single vanadium adatom on suspended monolayer MoSe2 (1H polytype) without defects by rev-vdW-DF2 on r2SCAN+rVV10 geometries (remark: not checked against measurements; the top is a crossing of two electronic states; a trap on the path costs more to leave; assumes that the spin changes freely) -> through-sheet diffusion barrier from where the atom lands 0.91 eV
the gas-phase dissociative electron attachment e⁻ + ZrCl(NMe2) → Zr(NMe2) + Cl⁻ by B2GP-PLYP-D3(BJ)//ωB97X-D3(BJ) (remark: not checked against measurements; a ground state's spin is unsure) -> minimum energy thermochemically required for the reaction at 0 K 1.76 eV
α-cristobalite SiO2(101) with 4.9 F per nm², ligand transfer F* + SiCl(CH3)3 → Cl* + SiF(CH3)3, which hands Cl to a top Si atom (originally bonded to 3 O and 1 F), 1.63 nm² cell by ωB97M-V//r2SCAN+rVV10 (remark: not checked against measurements) -> E_ads before reaction (negative = bound) -0.47 eV, reaction energy at infinite separation of both reactants and products 0.12 eV, reaction energy with products still adsorbed, relative to the separated reactants -0.22 eV, E_des(product) 0.34 eV
transition state of the gas-phase ligand exchange Ir(acac)(CO)2 + Si2H6 → IrH(CO)2 + CH3C(O)CHC(CH3)OSiH2SiH3, singlet path, step 1 of 2; acac: acetylacetonate by ωB97X-D3(BJ) -> r(Ir–O) of the scissile bond 2.07 Å, Mayer bond order for the iridium–oxygen bond that undergoes cleavage in the reaction 0.74, r(Si–H) of the scissile bond 1.65 Å, Mayer bond order for the silicon–hydrogen bond that undergoes cleavage in the reaction 0.66, Ir–H separation for the bond created by the reaction 1.74 Å, Mayer bond order for the iridium–hydrogen bond established in the course of the reaction 0.34
Rh [Fm-3m], unsupported 1.14-nm-thick nanosheet with (100) faces, made, 6 atomic layers thick, top surface covered by an ordered fluorine overlayer at 6.9 atoms nm⁻² by PBEsol on rescaled r2SCAN geometries -> DOS(EF) normalised by the number of atoms in the conductor 1.28 states/(eV atom)
I/NiAl(110) with 8.7 I atoms nm⁻² adsorbed on the originally clean surface, removal of one surface atom as Ni(g), 0.92 nm² surface cell by RPBE//r2SCAN+rVV10 (remark: not checked against measurements; a rebuilt layer, which a real surface needn't reach; an upper bound) -> lowest removal energy found among the sites, with any ligands supplied by the surface 4.69 eV
Ca3Au4 [R-3], r2SCAN structure by r2SCAN + Boltzmann transport with a constant mean free path (remark: this method missed its lab check; the bands' parts of the mean Hall coefficient nearly cancel, so unequal scattering could change even its sign) -> 1/(e·abs(mean RH)) at 295 K 2.14 ×10²² cm⁻³, carrier Hall mobility normalised to a mean free path of 1 nm at 295 K 1.28 cm²/(V s)
hexagonal La2O3, gadolinium dopant on a lanthanum site by DFT (r2SCAN) (remark: this charge state isn't settled; may be far off, from a poor partition) -> Bader charge of the Gd atom in charge state -1 2.14 e
4H-SiC, tungsten dopant on a silicon site, 4H structure, k site of the Si sublattice, charge state 0, 2S = 2, n_def = 1e20 cm⁻³ by HSE06 (partly with r2SCAN force constants) + T-matrix and Boltzmann transport (remark: the same calculation in r2SCAN missed its lab check; leaves out scattering by the defect's spin or reorientation; from a small supercell, whose images affect the defect strongly) -> phonon thermal conductivity normal to the c-axis at 300 K 147 W m⁻¹ K⁻¹, phonon thermal conductivity parallel to the c-axis at T = 300 K 126 W m⁻¹ K⁻¹
wurtzite GaN with Sc on 41.7% of the cation sites, (0001) film at -3% biaxial strain, one quasi-random Ga28Sc20N48 cell by DFT (r2SCAN) (remark: not checked against measurements) -> unit-cell edge length a 3.237 Å, unit-cell edge c 5.374 Å
gaseous TiF⁺, triplet, cation of: titanium monofluoride by r2SCAN-D4//ωB97X-D3(BJ) (remark: the singlet is spin-contaminated, so the true gap is probably about twice this) -> electronic energy difference (singlet minus triplet) 0.38 eV
gas-phase dissociation Si(NMe2)3(OH) → Si(NMe2)3 + OH by B2GP-PLYP-D3(BJ)//ωB97X-D3(BJ) (remark: not checked against measurements) -> bond cleavage energy at 0 K 5.68 eV